DFT results

Q: What does PET-OMAD-S (machine-learned potential) give for RhTiLiSi (F-43m)?
A: The lowest q = 0 optical phonon frequency ν_opt (minus sign if imaginary) is 225.3 cm⁻¹, the κ_l,avg (300 K) is 13.64 W/mK and the mean κ_lat of the monoisotopic crystal at T = 300 K is 13.91 W/mK.

Q: What does PET-MAD-S 1.6 (machine-learned potential) give for YZn2Al (R-3m)?
A: The lowest q = 0 optical phonon frequency ν_opt (minus sign if imaginary) is 129.9 cm⁻¹.